First-principles data

A Ti atom (bonded to 2 O at 2.01 to 2.12 Å, 3 N at 2.07 to 2.16 Å and 1 Al at 2.88 Å; bonded to the added Al; in the electrode's outer plane that the polarization points towards) at Al on Zr's site (2.8 Å into the orthorhombic Hf0.5Zr0.5O2 from the electrode's outer plane that the polarization points towards) in a stack of TiN(111)/orthorhombic Hf0.5Zr0.5O2/TiN(111) stack was studied in LAK ΔSCF on r2SCAN geometries (remark: atoms' shifts narrowly missed their lab check; one small model of the interface; the stack's own moments are left out), where its Ti 2p3/2 CEBE (zero at EF, scale calibrated to one measured line) equals 454.87 eV and its ΔBE of Ti 2p (reference: mean line inside the electrode, defect absent) equals -0.12 eV.

An O atom (bonded to 3 In and 1 Zn; 2.81 Å from the defect) at interstitial H (charge +1; as a hydroxyl; nearest metals Zn at 2.2 Å, In at 2.5 Å, Zn at 2.5 Å, In at 2.5 Å and In at 2.6 Å) in amorphous multicomponent oxide with In, Ga and Zn cations in a mole ratio of 5:1:6 was studied in HSE06 on r2SCAN geometries (remark: such values missed their lab check; a learned potential made the glass), where its nuclear quadrupole coupling constant C_Q of ¹⁷O equals 1.72 MHz.

An N atom (in C6H18HfN3; bonded to 2 C and Hf, and to Hf of the surface; one of 2 alike) of the adsorbed product of the step O-H* + HfCp(NMe2)3 → O-Hf(NMe2)3* + CpH on hydroxylated monoclinic HfO2(-111) surface (2.3 terminal OH/nm², 2.3 bridging OH/nm²) (at a coverage of 0.76/nm²) was studied in HSE06 ΔSCF on r2SCAN+rVV10 geometries (remark: not checked against measurements; the product may have lower forms), where its nitrogen 1s core-electron binding-energy shift relative to N bonded to 2 C and Hf in gaseous HfCp(NMe2)3, averaged over 3 such atoms equals 0.32 eV.

Rh on Mg's site in MgO in Fm-3m (charge +2, spin 1/2, about D4h symmetry, nucleus: Mg with 6 O at 2.05 to 2.15 Å, 3.03 Å from the atom with the most spin, mean of 4 alike) was studied in HSE (remark: the isotropic part lacks core polarization), where its smallest-magnitude principal value of the ²⁵Mg hyperfine tensor equals -1.27 MHz, its intermediate-magnitude principal value of the ²⁵Mg hyperfine tensor equals -1.29 MHz and its largest-magnitude ²⁵Mg A-tensor eigenvalue equals -2.29 MHz.

The etch step (*Si)(*SiH)2Si(OH) + HF(g) → (*SiH)2SiF(OH) + *SiH (HF breaking the Si-Si back bond) on H-terminated Si(110) (one H per surface Si atom) (1.25 nm² supercell) was studied in r2SCAN+rVV10, where its Δμz per cell (TS − initial surface, z pointing out of the surface) equals 0.11 e Å, its Hirshfeld (stockholder) charge of the reacting fluorine atom in the activated complex equals -0.09 e, its Hirshfeld (stockholder) charge of the reacting hydrogen atom in the activated complex equals 0.09 e and its outward supercell dipole with surface-bound products minus that of the starting surface equals 0.07 e Å.

Within PBEsol on HSE06 geometries, an O vacancy with added N (charge +5; 1.9 Å into the amorphous InGaZnO4 from the interface; nearest its centre are N at 0.0 Å, O at 1.2 Å and O at 1.3 Å) in a stack of amorphous Al2O3 on amorphous InGaZnO4 (remark: atoms' shifts narrowly missed their lab check; one small model of the interface; includes a wider rearrangement of the stack; an unsure alignment; atoms move off their sites; the passivant doesn't stay bonded at the defect) is found to have a defect-induced Zn 2p core-level binding-energy shift without final-state effects, for an individual atom 2.9 Å from the defect centre of 1.32 eV, a defect-induced Ga 2p core-level binding-energy shift without final-state effects, for an individual atom 3.2 Å from the defect centre of 0.72 eV, a defect-induced O 1s core-level binding-energy shift without final-state effects, for an individual atom 3.2 Å from the defect centre of 0.46 eV, a defect-induced In 3d core-level binding-energy shift without final-state effects, for an individual atom 3.3 Å from the defect centre of 0.99 eV, a defect-induced O 1s core-level binding-energy shift without final-state effects, for an individual atom 3.3 Å from the defect centre of 0.64 eV and a defect-induced O 1s core-level binding-energy shift without final-state effects, for an individual atom 3.4 Å from the defect centre of 0.66 eV.

Within RPBE, C on the N site at the (11-21) twin boundary in WC-type TaN (solute coverage of one atom per 0.66 nm²) (remark: not checked against measurements) is found to have an impurity segregation energy at the most favourable site with respect to a substitutional lattice site in bulk TaN (negative = exothermic) of -0.07 eV.

Within r2SCAN molecular dynamics, a knocked-on tellurium atom in Sb2Te3 (tetradymite structure, PKA bonded to 3 Sb, 140-atom supercell at 0 K, r2SCAN+rVV10 lattice constants, recoil direction [-1 0.34 0.66 -0.45], 100° off the nearest bond direction, impact parameter 1.7 Å to the Te atom 3.5 Å ahead, single trajectory at a PKA energy of 17.2 eV) is found to have a potential energy relative to the perfect crystal at 7.4 fs of 0.27 eV, a potential energy relative to the perfect crystal at 11.86 fs of 0.61 eV, a potential energy relative to the perfect crystal at 16.37 fs of 1.03 eV, a potential energy relative to the perfect crystal at 23.24 fs of 1.76 eV, a potential energy relative to the perfect crystal at 35.16 fs of 3.70 eV and a potential energy relative to the perfect crystal at 51.6 fs of 7.72 eV.

Within transition-state theory on PBEsol with r2SCAN+rVV10's prefactor, an Y adatom on Pt(111) (remark: the same calculation in r2SCAN+rVV10 missed its lab check on barriers) is found to have a hopping rate per path in the easiest direction at 25 °C of 4.6e+09 s⁻¹, a hopping rate per path in the easiest direction at 100 °C of 1.6e+10 s⁻¹ and a hopping rate per path in the easiest direction at 250 °C of 6.3e+10 s⁻¹.

Within PBE0-D3(BJ) on r2SCAN+rVV10 geometries, the reaction Sn-O + CH3OH → Sn-OCH3 + H-O of one molecule with one Sn-O bond in amorphous-phase SnO2 (lowest value found among bonds of this type) (remark: barely checked against measurements; a learned potential made the glass; probably about 0.2 eV too low, to judge by coupled cluster on molecules; the search is unsure in glasses with a metal; the molecule may have easier ways to react; the attacked bond doesn't fully break) is found to have a transition-state energy relative to the gas-phase molecule and pristine glass of 1.22 eV.

Within binary-encounter-Bethe (BEB) theory on G0W0 levels//ωB97X-D3(BJ), gaseous InF3(NCMe) (name: (acetonitrile)trifluoroindium) (remark: not checked against measurements) is found to have a k_ion (Maxwellian electrons, kBT = 2 eV) of 7.7e-17 m³/s, a k_ion (Maxwellian electrons, kBT = 3 eV) of 1e-15 m³/s, a k_ion (Maxwellian electrons, kBT = 5 eV) of 9.7e-15 m³/s and a k_ion (Maxwellian electrons, kBT = 10 eV) of 6.6e-14 m³/s.

The etch step (*N)2SiF2 + HCl(g) → (*N)SiClF2 + *NH (HCl breaking the Si-N back bond; once the site has reacted with 1 HF) on amorphous Si3N4 with 4.3 NH2 and 4.3 NH per nm² (at the Si that starts bonded to F at 1.59, F at 1.60, N at 1.71 and N at 1.73 Å, whose 1.71 Å bond breaks, 1.16 nm² cell) was studied in rev-vdW-DF2//r2SCAN+rVV10 (remark: r2SCAN+rVV10 missed its lab check on barriers; a higher saddle may lie on the way; a proton is already shared or passed in the adsorbed state; its edge-sharing tetrahedra may be unusually reactive; one patch of a glass that a learned potential made; one site of one small amorphous model; the saddle covers only a later part of the step; the saddle may be that of another motion; the surface is metastable, as it has a lower form), where its activation barrier relative to the adsorbed reactants equals 1.47 eV.

H_i defect in amorphous Ga-Zn oxide, cation ratio Ga:Zn = 2:1 (number of atoms: 168, sample index: 1, Fermi level: CBM, reference: ½H2) was studied in HSE06 (relaxed in HSE06) (remark: a learned potential made the glass; the activation energy is too high, to judge by measurements), where its formation plus migration energy for long-range diffusion, from the lowest-energy site, charge state +1 equals 1.07 eV.

interstitial oxygen close to the interface of m-HfO2(001) with amorphous SiO2 (0.1 Å beyond interface 1 into m-HfO2, bonded neighbors 1 O at defect charge +2 and 2 Si at defect charge -2) was studied in HSE (remark: one site in one model; its depth differs with its charge; this method missed its lab check), where its one third of the trace of the 17O hyperfine tensor A, atom with the most spin, charge state -1 equals -35.7 MHz.

Within r2SCAN+rVV10, the etch step Br2(g) → Br (on a further Ge and a further Ge) + Br (on a further H), with the surface's Ge-Ge and Ge-H parted, which frees HBr (the first reaction of Br2 near the Ge-Ge back bond of (*Ge)(*GeH)2GeH) on Ge(110), with one H on each top Ge atom (1.36 nm² cell) (remark: not checked against measurements) is found to have a binding energy of the reactant to the surface (negative if bound) of -0.37 eV and a reaction energy ΔEr (product relative to isolated reactants) of -0.47 eV.

Within PBEsol on r2SCAN+rVV10 geometries, a metal-ferroelectric-metal stack of (111)-oriented Pca2_1 Hf0.5Zr0.5O2 and Rh(111) electrodes at zero bias (6 cation planes thick, ordered alloy, fcc Rh strained to fit the film, abrupt single-domain model, polarization counted from cubic fluorite, with 1 O removed for each outermost cation at its top interface, polarized away from the top interface) (remark: the same calculation in HSE06 missed its lab check) is found to have an n-type Schottky barrier with polarisation pointing away from the interface of 1.42 eV, an n-type Schottky barrier with polarisation pointing towards the interface of 1.81 eV, a hole barrier height for polarization directed away from the interface of 2.60 eV and a hole injection barrier at the electrode to which the polarization points of 2.20 eV.